Calculations on Sr₂Pt₈SbP₁₁ (P1, triclinic) with TPSS (remark: doubtful: it includes the strain energy of another functional's geometry) yield an energy of mixing from SrPt4Sb6 and SrPt4P6 in the C2/c structure of 37.05 meV/atom.